rev-vdW-DF2 gives trigonal NbMoSe4 (niobium molybdenum selenide) [P-3m1, no. 164] (under uniaxial strain of -0.75% in the [11-20] direction) an average DOS within approximately ±0.4 eV of the Fermi level of 0.414 states/eV per atom, a strain-induced change in total energy of 0.606 meV per atom and a uniaxial tensile stress (negative in compression) of -1.096 GPa. HSE06 gives monoclinic B2 Ca1 Pb2 Se6 [C2/m, no. 12] a ρ of 5.159 g/cm3, a mean nearest-neighbour distance of 2.199 Å, an a of 11.50 Å, a lattice parameter b of 7.261 Å, a c lattice constant of 8.105 Å and a conventional unit-cell parameter β of 115.3 degrees. MACE-MPA-0 (machine-learned potential) predicts that Ba2PtPdSn4 [Amm2] has a mean atomic volume of 28.1 A^3/atom. r²SCAN predicts that tetragonal Rh4AuMg3 intermetallic [I4/mmm, no. 139] has a ρ of 9.492 g/cm3, a mean nearest-neighbour distance of 2.670 Å, an a of 6.200 Å and a c lattice constant of 12.41 Å. PBEsol gives orthorhombic Cu2 P4 Si1 Sn1 [Aem2, no. 39] a mean atomic volume of 19.1 A^3/atom. HSE06 gives hexagonal S1 Se1 Sn1 Zn1 [P6_3mc, no. 186] (-0.5% biaxial strain parallel to (0001)) a calculated minimum direct band gap of 1.452 eV. MS1 predicts that rhombohedral In3Se2 (indium selenide) [R-3m, no. 166] has an average DOS within approximately ±0.2 eV of the Fermi level of 0.239 states/eV per atom. SevenNet-0 (machine-learned potential) gives PtCuO2 [P2/m] an E_form of -0.40 eV per atom. MACE-MPA-0 (machine-learned potential) gives orthorhombic Mn5Ni6Si (manganese nickel silicide) [Immm, no. 71] an E_form of -0.17 eV per atom. PBEsol predicts that Ba2Zn2Ge [C2/c] has a lowest zone-center optical phonon frequency (negative if imaginary) of 41.40 cm^-1. r²SCAN+D3(BJ) gives trigonal Hg3 Se4 Te2 Zn3 [P3m1, no. 156] (+2% biaxial strain parallel to (0001)) a calculated energy gap of 0.00 eV. HSE06 predicts that ZrCrGaC [P3m1] has a calculated energy gap of 0.00 eV. BEEF-vdW predicts that monoclinic Hf2 S2 Se1 Te1 [Pm, no. 6] (Pm ordered phase, 40% dissimilar pairs) (remark: doubtful: it includes the strain energy of another functional's geometry) has a ΔE relative to the Pm ordered structure (60% unlike pairs) of -9.529 meV per atom. HLE17 predicts that rhombohedral TiNi2Si3 (titanium nickel silicide) [R3m, no. 160] (pressure: 1.5 GPa) has an average DOS within approximately ±0.2 eV of the Fermi level of 0.363 states/eV per atom. PBEsol predicts that Rb2NaCrI6 [P-3m1] has a magnetic moment per atom of 0.30 Bohr magnetons per atom. mBEEF predicts that trigonal Ni2CuAl3 intermetallic [P3m1, no. 156] has an E_form of -0.26 eV per atom. PBEsol predicts that rhombohedral KLiNb2S6 (potassium lithium niobium sulfide) [R3, no. 146] has an elastic stiffness coefficient c13 of 8.57 GPa, an elastic stiffness coefficient c33 of 28.05 GPa, an elastic stiffness coefficient c44 of 4.64 GPa, a Hill-averaged Poisson ratio of 0.284, a polycrystalline P-wave velocity of 3.752 km s⁻¹ and an isotropic aggregate VS of 2.062 km s⁻¹. r²SCAN gives tetragonal TaTcIrAl intermetallic [P4/nmm, no. 129] an E − E(F-43m ordering) of 37.80 meV per atom. HSEsol predicts that C10H22MnN4O16P4 [P-1] (at 5 GPa) has a maximum local spin moment of 4.371 μ_B. PBEsol predicts that tetragonal MnFe8Pt3Pd4 intermetallic [P4mm, no. 99] has a lowest zone-center optical phonon frequency (negative if imaginary) of 34.30 cm^-1. PBEsol gives Re4Fe2PtPd3 [P4mm] (on the lattice of Re4Fe2PtNi3) a magnetic moment per atom of 0.29 Bohr magnetons per atom. HSE06 predicts that orthorhombic Cd2N (cadmium nitride) [Pbcn, no. 60] has a mean atomic volume of 17.0 A^3/atom. PBEsol gives SmNiRuGe2 [I-4m2] (at 1.5 GPa) a calculated energy gap of 0.00 eV. PBEsol predicts that monoclinic Al2 As2 Ga2 In1 P3 [Cm, no. 8] has a mean atomic volume of 22.2 A^3/atom.